DFT results

SiO2/Si(001) (model 3), Si atom (bonded to 1 H at 1.69 Å and 4 Si at 2.34 to 2.49 Å; bonded to the added H; 7.8 Å into the Si from the interface) at interstitial H (charge -1; 8.9 Å into the Si from the interface) in a stack; r²SCAN ΔSCF on HSE06 geometries (remark: atoms' shifts narrowly missed their lab check; one small model of the interface; the frozen core made Si's shifts 12% too large in test molecules); XPS binding-energy shift of Si 2p from the same atom's defect-free value: -0.44 eV
diamond cubic Si (Fd-3m), As on Si's site next to As on Si's site, charge 0, atom: Si with 3 Si at 2.34 to 2.36 Å and 1 As at 2.40 Å, 2.4 Å from the defect; HSE06 ΔSCF on r²SCAN geometries (remark: such values missed their lab check; one k-point can split like atoms by about 0.3 eV; the frozen core may make Si's shifts 10 to 20% too large); Si 2p core-level binding energy shift from the defect-free crystal: 0.24 eV
nitrided SiO2 on the (0001) and (000-1) faces of 4H-SiC, Si atom (bonded to 1 H at 1.46 Å and 3 O at 1.61 to 1.64 Å; bonded to the added H; 5.1 Å into the amorphous SiO2 from the interface at the Si face (0001) of 4H-SiC) at interstitial H (charge -1; 5.3 Å into the amorphous SiO2 from the interface at the Si face (0001) of 4H-SiC) in a stack; r²SCAN ΔSCF on HSE06 geometries (remark: atoms' shifts narrowly missed their lab check; one small model of the interface; atoms move off their sites; the frozen core made Si's shifts 12% too large in test molecules; includes this model's interface dipole); Si 2p BE shift (reference: mean peak position inside defect-free 4H-SiC): 1.03 eV